intermetallic Ir3Zn7(100) (space group C2/m), 13.3 Å film
functional: r²SCAN+SOC
electron work function: 4.80 eV

Y4HfN5 (yttrium hafnium nitride) (space group I4/m), (110) slab, 16.0 Å film
functional: DFT-HSE06
electron work function: 1.89 eV

Sc2PdCu2 (space group I4/mmm), (110) surface, 11.6 Å film
functional: DFT-HSE06
electron work function: 3.75 eV

intermetallic CrRh2(001) (space group Cmcm), 10.5 Å film
functional: DFT-PBEsol
electron work function: 5.09 eV

intermetallic LaScPd2(110) (space group P4/mmm), 4.8 Å film
functional: r²SCAN+SOC
electron work function: 2.85 eV

intermetallic V8Ir(110) (space group I4/mmm), 12.6 Å film
functional: DFT-HSE06
electron work function: 4.96 eV

intermetallic YAgCuIn(110) (space group F-43m), 7.1 Å film
functional: DFT-r2SCAN
electron work function: 3.85 eV

intermetallic Zr3Ti2Ag(110) (space group P4/mmm), 4.3 Å film
functional: mTASK
electron work function: 3.33 eV